First-principles data

[r2SCAN] Sc2Zr3H4S2 (I4/mmm): shear elastic modulus = 37 GPa, elastic modulus = 100 GPa
[r²SCAN+rVV10] Tl2ReTc3O16 (P-1): shear elastic modulus = 8 GPa, elastic modulus = 21 GPa
[r2SCAN] Sc-Cu-Be-Zn compound Sc6Cu6Be14Zn3 (R-3m): shear elastic modulus = 87 GPa, elastic modulus = 207 GPa
[r²SCAN+rVV10] Mg-Pt-Bi compound MgPtBi (F-43m): shear elastic modulus = 33 GPa, elastic modulus = 89 GPa
[r2SCAN] zinc beryllium telluride ZnBeTe2 (Pmc21): shear elastic modulus = 32 GPa, elastic modulus = 80 GPa
[LDA] Rh-Pt-Be compound Rh4Pt2Be5 (I4mm): shear elastic modulus = 122 GPa, elastic modulus = 316 GPa
[r²SCAN+rVV10] Sn2AsTe (R-3m): shear elastic modulus = 16 GPa, elastic modulus = 43 GPa
[r²SCAN+rVV10] Cs3Ga3Te2S4 (C2/c): shear elastic modulus = 7 GPa, elastic modulus = 18 GPa
[r2SCAN] B3PS3 (C2221): shear elastic modulus = 96 GPa, elastic modulus = 223 GPa
[r²SCAN+rVV10] Sr5GeTe3 (Cmcm): shear elastic modulus = 17 GPa, elastic modulus = 43 GPa
[r2SCAN] scandium indium aluminum oxide ScInAl2O6 (P-3m1): shear elastic modulus = 101 GPa, elastic modulus = 262 GPa
[r²SCAN+rVV10] KInGe4Se10 (I-4): shear elastic modulus = 5 GPa, elastic modulus = 13 GPa
[r²SCAN+rVV10] In2AsSe (P-3m1): shear elastic modulus = 18 GPa, elastic modulus = 47 GPa
[r2SCAN] Co-Al compound Co3Al4 (R-3m): shear elastic modulus = 93 GPa, elastic modulus = 227 GPa
[r2SCAN] CsInO2 (Pna21): shear elastic modulus = 17 GPa, elastic modulus = 45 GPa
[r2SCAN] hafnium nickel germanide HfNiGe (F-43m): shear elastic modulus = 93 GPa, elastic modulus = 233 GPa